Crystal	Symmetry	Theory	Result
rhombohedral CeYSe2	R-3m	r2SCAN+rVV10	mean net atomic charge of Ce from Bader analysis 1.43 e; mean net atomic charge of Y from Bader analysis 1.74 e; mean net atomic charge of Se from Bader analysis -1.59 e
orthorhombic Cs3MnS3	Cmce	r2SCAN+rVV10	largest local spin moment inside an integration sphere 3.36 Bohr magnetons; energy difference E_non-AM − E_AM between the most stable non-altermagnetic and altermagnetic orders -168 meV per magnetic atom
trigonal KNaZrCl6	P-31c	r2SCAN+rVV10	magnitude of e²qQ/h at the Na site 0.499 MHz; highest-frequency Na NQR line 0.249 MHz; Zr-site V_zz -0.35 ×10²¹ V/m²; (V_xx − V_yy)/V_zz at the Zr site 0.00; magnitude of e²qQ/h at the Zr site 1.48 MHz; highest-frequency Zr NQR line 0.445 MHz
C12H8CdI2N4O	P21	HSE	calculated energy gap 2.85 eV
tetragonal Ba2PdO4	I4/mmm	r²SCAN	imaginary part of the dielectric constant due to interband transitions at 0.5 eV 1.9; imaginary part of the dielectric constant due to interband transitions at 0.75 eV 3.2; imaginary part of the dielectric constant due to interband transitions at 1 eV 3.5; imaginary part of the dielectric constant due to interband transitions at 1.25 eV 3.7; imaginary part of the dielectric constant due to interband transitions at 1.5 eV 4.9; imaginary part of the dielectric constant due to interband transitions at 2 eV 3.7
Fe3(P2O7)2	P1	r2SCAN+U	m_e* (11° from [100]) 36 mₑ
orthorhombic SrGeOS2	P2_12_12_1	r²SCAN	dE_g/dP 30.3 meV/GPa; calculated change in band gap per unit volumetric strain -0.89 eV; calculated direct-gap volume deformation potential a_V -0.89 eV; K 29.3 GPa
monoclinic Li4CuOsO6	C2	r²SCAN	calculated smallest valence-to-conduction band separation at the same k-point 0.63 eV; calculated band gap in the presence of spin-orbit coupling 0.42 eV
tetragonal ErCr2Si2	I4/mmm	r²SCAN	mean net atomic charge of Er from Bader analysis 1.59 e; mean net atomic charge of Cr from Bader analysis 0.44 e; mean net atomic charge of Si from Bader analysis -1.23 e
Mg14AgGa	Amm2	r²SCAN	Ag 4d partial density of states at the Fermi level per eV per Ag atom 0.036; Ga 4s partial density of states at the Fermi level per eV per Ga atom 0.078; Ga 4p partial density of states at the Fermi level per eV per Ga atom 0.47
orthorhombic BaCdSiSe4	Ama2	r2SCAN+rVV10	effective mass of electrons along the crystallographic c axis 0.48 mₑ; electron effective mass along [100] 0.50 mₑ; electron effective mass m_e* along the b direction 0.59 mₑ
tetragonal La2RhGa7	P-4m2	r²SCAN	volume-specific absorption cross-section σ_abs/V of a small sphere in H₂O (400–700 nm) 13 μm²/μm³; volume-specific absorption cross-section σ_abs/V of a small sphere in H₂O (700–1350 nm) 3.8 μm²/μm³